Formula & Space group & Case & Functional & Remark & Result & experiment \\
\hline
trigonal Mo2WSe9 & P-3m1, No. 164 & - & PBEsol & - & N(E) within ~0.4 eV of EF 0.791 states/eV per atom & - \\
trigonal PbGe2 & P3m1, No. 156 & same cell size and shape as SnGe2 & r2SCAN & - & N(E) within ~0.4 eV of EF 0.188 states/eV per atom & - \\
orthorhombic Ba2LaAg3O7 & Pmmm, No. 47 & same cell size and shape as Ba2LaCu3O7 & vdW-DF2 & doubtful & N(E) within ~0.4 eV of EF 0.183 states/eV per atom & - \\
trigonal HfW2Mo3N6 & P-3m1, No. 164 & at 6 GPa & PBEsol & - & N(E) within ~0.4 eV of EF 0.384 states/eV per atom & - \\
orthorhombic Pd4S5F3 & Imm2, No. 44 & at 12 GPa & PBEsol & - & N(E) within ~0.4 eV of EF 0.575 states/eV per atom & - \\
spinel ZnNi2O4 & - & - & PBEsol & - & N(E) within ~0.4 eV of EF 0.537 states/eV per atom; spin polarization around the Fermi energy 81.11 %; maximum local spin moment 0.748 μB & - \\
ullmannite nickel antimonide sulfide & - & - & PBE & - & N(E) within ~0.4 eV of EF 0.434 states/eV per atom & - \\
monoclinic MoSeO4 & P2/m, No. 10 & at 7.5 GPa & LDA & - & N(E) within ~0.4 eV of EF 0.451 states/eV per atom; maximum local spin moment 0.910 μB & - \\
hexagonal KCo2Zn9 & P6/mmm, No. 191 & at 6 GPa & LDA & - & N(E) within ~0.4 eV of EF 0.654 states/eV per atom & - \\
monoclinic IrNi7Ge2Si6 & Pm, No. 6 & - & PBE & - & N(E) within ~0.4 eV of EF 0.300 states/eV per atom & - \\
orthorhombic MgAl3B8 & Pmmm, No. 47 & (001) in-plane biaxial strain of +3.6%, no out-of-plane cell relaxation & r2SCAN & - & N(E) within ~0.4 eV of EF 0.113 states/eV per atom; strain energy 32.25 meV/atom; average of the two in-plane principal stresses (tension taken as positive) 15.03 GPa & - \\
trigonal ZrTi2N3 & P-3m1, No. 164 & ordering with P-3m1 symmetry, 17% of pairs unlike & vdW-DF-cx & - & N(E) within ~0.4 eV of EF 0.376 states/eV per atom; relative energy vs. the P-3m1 ordering with 33% heteroatomic pairs 1.347 meV/atom & - \\
AuCuAl4 & Cccm & +2.4% uniaxial strain along [100] & r2SCAN & - & N(E) within ~0.4 eV of EF 0.339 states/eV per atom & - \\
hexagonal GaIn5N6 & P-6m2, No. 187 & - & PBEsol & - & N(E) within ~0.4 eV of EF 0.162 states/eV per atom & - \\
hexagonal AlB5As6 & P-62m, No. 189 & - & LDA & doubtful & N(E) within ~0.4 eV of EF 0.074 states/eV per atom & - \\
orthorhombic chromium diantimonide & Pnn2, No. 34 & -3.6% strain along [010], no Poisson relaxation & PBEsol & - & N(E) within ~0.4 eV of EF 0.378 states/eV per atom; maximum local spin moment 2.359 μB; strain energy 16.46 meV/atom; uniaxial tensile stress (negative in compression) -6.884 GPa & unstrained CrSb2 (phase not stated): ordered moment = 1.94 μB (for Cr, 4 K, neutron diffraction) \\